Simulation summary

| Formula | Symmetry | Case | Functional | Remark | Result |
|---|---|---|---|---|---|
| Sc5S7 | C2/m | O substituting for S (site 4 of 4), 1 in 21 | PBEsol | - | density of states within about 0.4 eV of the Fermi energy 0.242 states/eV per atom |
| niobium carbide (NbC) | P6₃/mmc | - | rev-vdW-DF2 | - | density of states within about 0.4 eV of the Fermi energy 0.389 states/eV per atom |
| LaPdTl | P31m | - | HSE06 | - | density of states within about 0.4 eV of the Fermi energy 0.536 states/eV per atom |
| Zr₃AlC₂ MAX phase | P6₃/mmc | Ti(Zr) center (3-fold site), 1 of 24 replaced | HSE06 | - | density of states within about 0.4 eV of the Fermi energy 0.219 states/eV per atom |
| MnPt₂Ag | P2/m | Cu(Pt) center, 1 of 16 replaced | HSE06 | - | density of states within about 0.4 eV of the Fermi energy 0.315 states/eV per atom; total spin magnetic moment of the cell 0.000 μB; highest spin magnetic moment among all atomic sites 4.382 μB |
| Sr₂TiTaO₆ | Fm3̄m | Sr(Ti) (q = 0) center, cell size N_atoms = 40 | r2SCAN+SOC | - | density of states within about 0.4 eV of the Fermi energy 0.119 states/eV per atom |
| Ta2AgCuAl2 | Pm | Nb substituting for Ta (next to 2 Ag, 7 Al, 3 Cu and 4 Ta), 1 in 12 | HISS | doubtful: the average over energy may be far from the value at the Fermi level itself, and can even change the other way | density of states within about 0.4 eV of the Fermi energy 0.372 states/eV per atom |
| D019 Ni₃In | - | Si(Ni) center, 1 of 18 replaced | r2SCAN+rVV10 | - | density of states within about 0.4 eV of the Fermi energy 0.865 states/eV per atom; highest spin magnetic moment among all atomic sites 0.000 μB |
| Cr₃HfTi₂N₆ | P3m1 | v(Cr) (q = 0) center (site 1 of 3), cell size N_atoms = 48 | r²SCAN | - | density of states within about 0.4 eV of the Fermi energy 0.264 states/eV per atom; spin polarization near the Fermi level -10.17 %; total spin magnetic moment of the cell 27.81 μB; highest spin magnetic moment among all atomic sites 2.510 μB |
| Zr₅TiN₆ | P6̄ | - | MS0 | - | density of states within about 0.4 eV of the Fermi energy 0.521 states/eV per atom; ΔE_mix vs. P6̄2m TiN and P6̄2m ZrN 24.70 meV atom⁻¹ |
| Ba₃Sc₂ZrO₉ | P3̄m1 | v(Ba) (q = 0) center (site 1 of 2), cell size N_atoms = 30 | PBEsol | - | density of states within about 0.4 eV of the Fermi energy 0.965 states/eV per atom |
| InGa₃N₂As₂ | Cmm2 | v(Ga) (q = 0) center (site 1 of 2), cell size N_atoms = 32 | PBEsol | - | density of states within about 0.4 eV of the Fermi energy 0.158 states/eV per atom |
| Rh₆NiAl₅ | Cmmm | - | HSE06 | - | density of states within about 0.4 eV of the Fermi energy 0.135 states/eV per atom; spin polarization near the Fermi level -10.06 %; highest spin magnetic moment among all atomic sites 1.421 μB |
| Nb10Si7 | P-31m | Ga substituting for Si (6-fold site), 1 in 14 | HSE06 | - | density of states within about 0.4 eV of the Fermi energy 0.388 states/eV per atom |
| YFePd₆ | P4/mmm | La(Y) center, 1 of 4 replaced | PBEsol | - | density of states within about 0.4 eV of the Fermi energy 0.739 states/eV per atom; spin polarization near the Fermi level -14.66 %; total spin magnetic moment of the cell 16.98 μB; highest spin magnetic moment among all atomic sites 3.387 μB |
| Nb₄Cu₃ | Cmmm | Co(Cu) center, 1 of 12 replaced | HISS | - | density of states within about 0.4 eV of the Fermi energy 0.675 states/eV per atom |
| ordered Ba₀.₅Sr₂.₅Mg₂ | P4/mmm | Srᵢ (q = 0) center, cell size N_atoms = 40 | TM | - | density of states within about 0.4 eV of the Fermi energy 1.048 states/eV per atom |
| YRu₆P₄ | P6̄m2 | P(Ru) (q = 0) center (11-fold site), cell size N_atoms = 33 | LDA | - | density of states within about 0.4 eV of the Fermi energy 0.422 states/eV per atom |
| NbRu₂Pt | P4/mmm | Pt(Nb) (q = 0) center, cell size N_atoms = 32 | HSE06 | - | density of states within about 0.4 eV of the Fermi energy 0.593 states/eV per atom |
| Ba6PdAg5 | Cmmm | - | PBEsol | - | density of states within about 0.4 eV of the Fermi energy 0.760 states/eV per atom; GH 13.26 GPa; Young's modulus (Voigt–Reuss–Hill average) 34.59 GPa; Voigt-Reuss-Hill Poisson ratio ν_VRH 0.304; polycrystalline longitudinal elastic wave velocity vl 2.681 km/s; transverse sound velocity vt of the polycrystalline aggregate 1.422 km/s |
| ordered Sn₀.₁Ge₀.₉ | Cm | P(Ge) center (site 4 of 5), 1 of 27 replaced | GFN1-xTB (tight binding) | - | density of states within about 0.4 eV of the Fermi energy 0.197 states/eV per atom |
| Ti₂CoNi₂Si₄ | P3m1 | Ni(Co) (q = 0) center, cell size N_atoms = 36 | HISS | - | density of states within about 0.4 eV of the Fermi energy 0.171 states/eV per atom |
| La₂Au₃Cu | Pmm2 | Pt(Au) center (next to 3 Au), 1 of 12 replaced | r2SCAN+rVV10 | - | density of states within about 0.4 eV of the Fermi energy 0.652 states/eV per atom |
| Sb₄As₂S₃ | C2/m | - | PBEsol | - | density of states within about 0.4 eV of the Fermi energy 0.194 states/eV per atom |